First-principles data

Calculations on chalcopyrite CuAlS2 with DD-RSH-CAM with spin-orbit coupling yield a computed DD-RSH-CAM Eg(min. direct) − Eg(fundamental) of 0.00 eV.

With r²SCAN, we obtain for the (1 0 1) surface of AgZn2GaO4 (I-42m) a surface energy of 0.91 J/m².

Calculations on AcAsO (P2221) with r²SCAN yield a computed Eg of 0.71 eV.

Calculations on the (0 1 0) surface of Co3Pd8 (C2/m) with r²SCAN yield a surface energy of 1.77 J/m².